DFT results

Q: What does r2SCAN give for Be_i at the 30° Ga-core Shockley partial in GaSb (gallium(III) antimonide) (space group F-43m) (Burgers vector 1/6⟨112⟩, line along ⟨110⟩, glide plane (111), core structure: glide set, with its core atoms paired along the line, one defect per 17.3 Å of line)?
A: The distance from Be to its nearest atom (in the bulk, charge 0) is 2.46 Å, the Löwdin charge of Be (in the bulk, charge 0) is 1.31 e and the relaxation volume (in the bulk, charge 0) is 4.2 Å³.